When Si0.5Ge0.5(100), with OH on each dimer's Si and H on its Ge, on alternate sides of the row is calculated with r2SCAN+rVV10 (remark: one random arrangement of the alloy; a thin slab's edges, which may be those of its other face), the valence band maximum relative to the vacuum level is -4.68 eV.